formula, symmetry, system, method, remark, result
the reaction SiHF2* → SiF2* + H* on Pt(111), -, -, RPBE//rev-vdW-DF2, not checked against measurements, ΔrE for separately adsorbed species -0.92 eV
rearranged form of amorphous InGaZnO4 with OH, -, "recoil ejection of Ga(OH) from the surface, kick along the outward normal to the group Ga(OH) as a whole, which has 3 Ga-O bonds to the surface and whose Ga lies 2.48 Å below the highest atom, 1.16 nm² cell at 0 K, one trajectory after a recoil of 16.61 eV, the departing fragment being the kicked atoms with any ligands that hung on them, less any that have broken away", r2SCAN molecular dynamics, "may be off, as the trajectory didn't conserve energy well; a learned potential made the glass", Δz(t = 82.23 fs) of the outgoing fragment 3.53 Å; Δz(t = 100.23 fs) of the outgoing fragment 4.01 Å; Δz(t = 121.23 fs) of the outgoing fragment 4.53 Å; Δz(t = 143.43 fs) of the outgoing fragment 5.00 Å; Δz(t = 172.35 fs) of the outgoing fragment 5.52 Å; Δz(t = 205.35 fs) of the outgoing fragment 6.00 Å
alpha-Al2O3, R-3c, "C on Al's site next to a vacancy of O, net spin 1 μB at charge +2 and 0 μB at charge +1", r2SCAN + one-dimensional multiphonon theory with HSE06 coupling, "one charge is never the lowest (negative U); a lower electronic state was found; one vibration describes it poorly; such values missed their lab check badly, and real capture can be far faster", "hole-capture cross section of the +1 charge state at room temperature, direct multiphonon process 1.1e-18 cm²"
"amorphous mixed oxide of indium, gallium and zinc in the atomic proportions 2:1:2", -, "Ga atom (neighbours O at 1.83, 1.86 and 1.96 Å; nearest metal Ga at 2.72 Å; 2.26 Å from the defect) with the most spin in its sphere at an O vacancy holding one H (charge 0; as H on metal; the missing O was bonded to 2 Ga and 1 Zn; nearest metals Ga at 1.7 Å, Zn at 1.9 Å, Ga at 2.3 Å, Zn at 3.0 Å and In at 3.4 Å)", HSE06 on r2SCAN geometries, a learned potential made the glass; it may ionize in a larger cell; this form is never the stable one in HSE06, s-channel spin population in the atom's projector augmented-wave sphere 0.159 electrons; p component of the local spin magnetization in the PAW sphere 0.120 electrons; on-site d spin population (PAW sphere) 0.003 electrons
self-trapped holes (a peroxide at charge +2) in amorphous In-Ga-Zn oxide (In:Ga:Zn = 2:3:1), -, "on atoms no more than a few Å from an O site at the VB top that originally had 1.90 Å Ga–O, 1.96 Å Zn–O and 2.09 Å In–O bonds", r²SCAN, "a learned potential made the glass; not checked against measurements, and a related check on crystals missed; one site in one model", Ec − ε(2+/0) 1.36 eV; ε(2+/0) − Ev 0.33 eV
freestanding (-101)-oriented monoclinic HfO2 (P21/c) thin film with a thickness of 8 cation layers, -, NH3 coverage of 3 per 35 Å² on each side, r2SCAN+rVV10, not checked against measurements, longitudinal surface stress along the 5.18 Å edge of the surface cell (negative if compressive) 1.51 N/m; surface stress perpendicular to the 5.18 Å cell edge (tensile positive) 1.66 N/m; absolute value of the shear surface stress τxy with x parallel to the 5.18 Å lattice vector 0.01 N/m
titanium, P63/mmc, "free-standing [10-10] NW (diameter 1.02 nm), 24 atoms per unit cell", RPBE on rescaled r2SCAN geometries, -, DOS at EF 1.22 states/(eV atom)
silicon carbide, P63mc, "hexagonal wurtzite, shear plane (10-10), shear direction [-12-10], cell otherwise free to deform", GGA-PBEsol, -, true shear stress τ at γ = 1.4% 2.75 GPa; true shear stress τ at γ = 3.5% 6.83 GPa; true shear stress τ at γ = 7% 13.4 GPa; true shear stress τ at γ = 10.5% 19.5 GPa; true shear stress τ at γ = 14% 24.9 GPa; true shear stress τ at γ = 17.5% 29.3 GPa
"zinc cluster containing 6 atoms, supported on iridium(111)", -, without surface reaction, GGA-PBEsol, the same calculation in r2SCAN+rVV10 missed its lab check, E(heaped or upright) − E(flat-lying) 0.87 eV
Ni/Si-terminated NiSi(010) with S in a subsurface interstitial position, -, "axis order b < a < c, 1.7 nm⁻² of S, most stable site (depth ≤ 2.15 Å)", RPBE on rescaled rev-vdW-DF2 geometries, "the same calculation in rev-vdW-DF2 missed its lab check on pure metals; metastable, as a structure with a displaced host atom lies over 1 eV lower", S incorporation energy referenced to gaseous H2S minus H2 (negative means exothermic) 2.72 eV; energy relative to adsorbed S 4.19 eV
"amorphous mixed oxide of indium, gallium and zinc in the atomic proportions 1:1:2", -, "Zn atom (neighbours O at 1.90, 1.92 and 2.05 Å; nearest metal Zn at 2.88 Å; 2.09 Å from the defect) at an O vacancy with one H 4.0 Å away (charge 0; as H on metal; the missing O was bonded to 2 In and 2 Zn; the metals nearest to the vacant site are Ga at 1.8 Å, In at 2.0 Å, Zn at 2.1 Å, Zn at 2.8 Å and Zn at 3.3 Å)", r²SCAN, a learned potential made the glass; this form is never the stable one in HSE06, s-channel spin population in the atom's projector augmented-wave sphere 0.007 electrons; p component of the local spin magnetization in the PAW sphere 0.020 electrons; on-site d spin population (PAW sphere) 0.018 electrons
"amorphous mixed oxide of indium, gallium and zinc in the atomic proportions 2:1:1", -, "O atom (neighbours Ga at 1.88 Å (which has 4 O), Zn at 1.96 Å (4 O), In at 2.09 Å (4 O)), no defects, quench #5, broadening = 1 eV, energy calibrated to expt. ZnO peak", LAK with a full core hole on r2SCAN geometries, not checked against measurements; a learned potential made the glass, "X-ray absorption cross-section σ at O K-edge peak 1 of 2 0.88 Mb; σ_peak (O K-edge, 2nd of 2 peaks) 0.96 Mb"